First-principles data

formula  space group  system  functional  remark  result
monoclinic Bi4Y3Ca  P2/c  -  optB88-vdW  doubtful: it includes the strain energy of another functional's geometry  formation energy -0.92 eV per atom
monoclinic MoFeLiO4Cl  P21/m  -  PBEsol+DMFT  -  largest lasting moment of a d shell in the paramagnet 3.808 μB; largest instantaneous moment of a d shell 3.839 μB
monoclinic Sn4Si3Ge5  Cm  -  BEEF-vdW  -  density of states within about 0.4 eV of the Fermi level 0.099 states/eV per atom
monoclinic PdCo9B4P2  C2/m  large pair separation  r²SCAN  -  density of states within about 0.4 eV of the Fermi level 0.574 states/eV per atom; spin polarisation near the Fermi level -33.46 %; net spin moment of the cell 19.34 μB; largest spin moment on one atom 1.127 μB; interaction energy of the pair (negative for attraction) -0.237 eV
monoclinic AlGa4P3Sb2  Cm  (010) surface, 6.1 Å thick film  r²SCAN  -  electron affinity 4.84 eV
Cu2CeLiP2  -  film, in (11-20) orientation,, ~8 Å thick, outermost Ce replaced by Y  PBEsol  -  density of states within about 0.2 eV of the Fermi level 0.786 states/eV per atom; spin polarisation near the Fermi level 72.09 %; largest spin moment on one atom 0.633 μB
tetragonal Sn5Ge11  P-4m2  neutral tin monovacancy (site 2 of 3), 32-atom host supercell  PBEsol  doubtful  net spin moment of the cell 0.354 μB; largest spin moment on one atom 0.044 μB
trigonal AlIn3N4  P3m1  tin-for-aluminum substitution (site 2 of 2), with 12.5% tin  HSE06  -  computed widest gap near the Fermi level 0.617 eV; computed gap between filled and empty levels 0.000 eV
monoclinic TiZrHfS3Se3  Cm  -  BEEF-vdW  -  volume 25.0 Å³ per atom
MgSn2Sb2  Cmc21  (110) surface, 9.1 Å film  r²SCAN+SOC  doubtful: it includes the strain energy of another functional's geometry  surface energy 0.44 J/m²
monoclinic TiHfSe3Te  Pm  -  r²SCAN+D3(BJ)  -  volume 25.2 Å³ per atom
Mg3Au2In3Ge  Cm  -  r²SCAN  -  computed band gap 0.00 eV
triclinic GaIn6Sb7  P1  neutral antimony monovacancy (site 1 of 7), 28-atom host supercell  HSE06  -  computed gap between filled and empty levels 0.000 eV
orthorhombic In6TiSc5  Immm  -  MACE-MPA-0 (machine-learned potential)  -  volume 22.1 Å³ per atom
NaCu4Se4  P-3m1  -  PBEsol  -  density of states within about 0.4 eV of the Fermi level 0.295 states/eV per atom
monoclinic Al3Ga2P2Sb3  Cm  -  r²SCAN  -  volume 25.5 Å³ per atom
Ga4Al3P7  I-4m2  -  PET-OMat-S (machine-learned potential)  -  elastic constant C44 61.86 GPa; Poisson's ratio (Hill average) 0.241; Vickers hardness (empirical estimate) 7.350 GPa
orthorhombic NiBaGe  Pnma  antimony-for-germanium substitution, 1 out of 8  PBEsol  -  density of states within about 0.4 eV of the Fermi level 0.588 states/eV per atom
SnGaMn  -  film, in (001) orientation,, ~12 Å thick, outermost Sn replaced by Ge  HISS  -  computed band gap 0.00 eV
Au6AgIn2Sb  Cm  Pb substituting for In (10-fold site), 1 in 6  r²SCAN  -  substitution energy 0.56 eV
Sc3AlN4  P2/m  -  r²SCAN  -  lattice constant a 5.406 Å; lattice constant b 3.111 Å; lattice constant c 10.31 Å
monoclinic Hf2SrBa3Se8  Pm  -  HSE06  doubtful: the cell and its end members may not have kept one structure  energy of mixing from Ba2HfSe4 and Sr2HfSe4 in the P21/m structure -0.392 meV/atom
SiO2  C2/c  Ir substituting for Si (site 2 of 2), 1 in 18  HSE06  -  lattice constant a 14.11 Å; lattice constant b 5.047 Å; lattice constant c 9.001 Å; mean distance from the doped site to its 4 nearest neighbours 1.905 Å; change in volume per atom 2.870 %
Pt5S4  P21/c  -  r²SCAN+SOC  doubtful: it includes the strain energy of another functional's geometry  formation energy -0.41 eV per atom
triclinic NiY6Br10  P-1  tellurium-for-bromine substitution (site 4 of 5), 1 out of 20  N12  -  net spin moment of the cell 0.983 μB; largest spin moment on one atom 0.130 μB
tetragonal AlInPAs  P-4m2  neutral aluminum antisite on the arsenic site, supercell size: 32 atoms, reference: pure elements  r²SCAN+D3(BJ)-ATM+SOC  -  formation energy 3.30 eV
monoclinic CdZn26  C2/m  -  r²SCAN  -  lattice constant a 13.53 Å; lattice constant b 7.807 Å; lattice constant c 9.716 Å
trigonal FeRuSrO6  P312  -  r²SCAN  doubtful: the gap is so narrow that the bands may be inverted  hole mass (harmonic mean over directions) 3.164 m_e
Hf2Ge  I4/mcm  Cu substituting for Ge, 1 in 8  r²SCAN+SOC  -  density of states within about 0.4 eV of the Fermi level 0.581 states/eV per atom
rhombohedral SnCaNa2Br6  R3  lithium-for-sodium substitution (site 2 of 2), 1 out of 6  HSE06  -  computed widest gap near the Fermi level 4.176 eV; computed gap between filled and empty levels 4.176 eV
tetragonal Pt3Fe  P4/mmm  tungsten-for-platinum substitution (site 2 of 2), 1 out of 24  r²SCAN  doubtful: it includes the strain energy of another functional's geometry  substitution energy 0.11 eV
Hg2SeTe  Pmn21  (100) surface, 9.0 Å film  r²SCAN  -  surface energy 0.14 J/m²